Simulation summary

At the r²SCAN+rVV10 level, the interface between gold(111) and sodium chloride (110) (remark: this method failed a lab check: a work of adhesion's change between two substrates) shows a work of separation (WoS) of 0.48 J/m^2, an effective work of adhesion min(W_sep, 2γ_metal) of 0.48 J/m^2 and an equilibrium wetting angle θeq of 128 deg.

At the r²SCAN+rVV10 level, P-421m AgYTe2(100) grown on F-43m indium phosphide (110) shows a work of interfacial separation of 0.68 J/m^2, a minimum atom–atom distance between film and substrate of 2.50 Å and an interface dipole potential step ΔV of 0.67 eV.

At the r²SCAN+rVV10 level, P63/mmc Ta3AlC2(0001) on Fm-3m Na2Se(111) (remark: this method failed a lab check: work of separation) shows a work of interfacial separation of 0.92 J/m^2.

According to r²SCAN+rVV10, P63/mmc manganese antimonide (10-10) grown on R3m barium titanate (11-20) (remark: this method failed a lab check: work of separation) has a work of interfacial separation of 0.56 J/m^2.

According to r²SCAN+rVV10, C2/m Ta2Te3(20-1) grown on Pnma strontium carbonate (101) (remark: this method failed a lab check: work of separation) has a work of interfacial separation of 0.32 J/m^2.

According to r²SCAN+rVV10, Fm-3m vanadium nitride (100) grown on Fm-3m germanium telluride (100) (remark: this method failed a lab check: work of separation) has a work of interfacial separation of 0.98 J/m^2.

According to r²SCAN+rVV10, the interface between iridium(001) and B-ended magnesium diboride (0001) (remark: this method failed its lab check) has a work of separation (WoS) of 5.76 J/m^2, an effective work of adhesion min(W_sep, 2γ_metal) of 5.76 J/m^2 and an equilibrium wetting angle θeq of 52 deg.

According to r²SCAN+rVV10, Fm-3m dirhodium phosphide (100) grown on P4/nmm calcium hydride iodide (001) (remark: this method failed a lab check: work of separation) has a work of interfacial separation of 1.03 J/m^2.

According to r²SCAN+rVV10, Fm-3m palladium(111) grown on Ibam Ti6Ge5(110) has a work of interfacial separation of 4.39 J/m^2, a minimum atom–atom distance between film and substrate of 2.31 Å and a work function of Pd minus that of Ti6Ge5 of 0.69 eV.

At the r²SCAN+rVV10 level, P63/mmc molybdenum disulfide (0001) grown on I-42d silver aluminum selenide (103) shows a work of interfacial separation of 0.23 J/m^2, a minimum atom–atom distance between film and substrate of 2.91 Å and an interface dipole potential step ΔV of -0.12 eV.

At the r²SCAN+rVV10 level, I4/mcm silver tetrafluoroaurate (101) grown on P3121 selenium(10-10) shows a work of interfacial separation of 0.29 J/m^2, a minimum atom–atom distance between film and substrate of 2.56 Å and an interface dipole potential step ΔV of 1.60 eV.

According to r²SCAN+rVV10, the interface between nickel(111) and strontium fluoride (111) (remark: this method failed a lab check: a work of adhesion's change between two substrates) has a work of separation (WoS) of 0.55 J/m^2, an effective work of adhesion min(W_sep, 2γ_metal) of 0.55 J/m^2 and an equilibrium wetting angle θeq of 141 deg.

At the r²SCAN+rVV10 level, P42/mnm iridium oxide (101) grown on P63/mmc SrAgP(10-12) (remark: this method failed a lab check: work of separation) shows a work of interfacial separation of 1.93 J/m^2.

According to r²SCAN+rVV10, I41/amd titanium dioxide (112) grown on Pa-3 platinum diphosphide (110) has a work of interfacial separation of 0.75 J/m^2, a minimum atom–atom distance between film and substrate of 1.64 Å and an interface dipole potential step ΔV of 0.22 eV.

At the r²SCAN+rVV10 level, Pm-3m Ti3AlN(100) grown on P-4m2 InGaSb2(001) [zincblende (100)] (remark: this method failed a lab check: work of separation) shows a work of interfacial separation of 1.99 J/m^2.

According to r²SCAN+rVV10, I4/m Ti4O5(101) grown on F-43m cadmium sulfide (110) (remark: this method failed a lab check: work of separation) has a work of interfacial separation of 2.19 J/m^2.

At the r²SCAN+rVV10 level, Pm-3m YAg(110) grown on P212121 barium metasilicate (001) (remark: this method failed a lab check: work of separation) shows a work of interfacial separation of 0.99 J/m^2.

According to r²SCAN+rVV10, Pmmn Cu3Al(100) on P-3m1 Co2AlSi2(0001) has a work of interfacial separation of 2.75 J/m^2, a minimum atom–atom distance between film and substrate of 2.20 Å and a work function of Cu3Al minus that of Co2AlSi2 of -0.16 eV.

At the r²SCAN+rVV10 level, Fd-3m LiZn(111) on Pbcn AlTaO4(010) (remark: this method failed a lab check: work of separation) shows a work of interfacial separation of 1.10 J/m^2.

At the r²SCAN+rVV10 level, Pnma Ru2Si(010) grown on I4/mmm Ba4As2O(001) (remark: this method failed a lab check: work of separation) shows a work of interfacial separation of 1.19 J/m^2.

At the r²SCAN+rVV10 level, the interface between silver(001) and lead(II) oxide (001) (remark: this method failed a lab check: a work of adhesion's change between two substrates) shows a work of separation (WoS) of 0.62 J/m^2, an effective work of adhesion min(W_sep, 2γ_metal) of 0.62 J/m^2 and an equilibrium wetting angle θeq of 121 deg.

At the r²SCAN+rVV10 level, P3121 aluminum arsenate (01-12) grown on Pmc21 ScAlN2(110) [wurtzite (10-10)] shows a work of interfacial separation of 2.23 J/m^2, a minimum atom–atom distance between film and substrate of 1.75 Å and an interface dipole potential step ΔV of 0.69 eV.

According to r²SCAN+rVV10, R-3c LaCuO3(01-12) on P63/mmc Hf3Al3C5(0001) has a work of interfacial separation of 6.03 J/m^2, a minimum atom–atom distance between film and substrate of 1.75 Å and a work function of LaCuO3 minus that of Hf3Al3C5 of 3.25 eV.

According to r²SCAN+rVV10, the interface between gold(111) and molybdenum mononitride (10−10) has a work of separation (WoS) of 1.74 J/m^2, an effective work of adhesion min(W_sep, 2γ_metal) of 1.74 J/m^2, an equilibrium wetting angle θeq of 65 deg and an interlayer distance at the interface of 1.99 Å.